Simulation summary

reduced-density amorphous InGaZnO4 (ρ = 5.53 g cm⁻³), 24 Ga atoms, defect-free, quenched sample 7; HSE06 on r2SCAN geometries (remark: such values missed their lab check; a learned potential made the glass); all-site mean magnitude of C_Q (eQV_zz/h) for ⁷¹Ga 18.2 MHz; mean absolute ⁷¹Ga quadrupolar coupling constant C_Q over the 18 sites coordinated by 4 O atoms 18.6 MHz; mean absolute ⁷¹Ga quadrupolar coupling constant C_Q over the 5 sites coordinated by 5 O atoms 14.3 MHz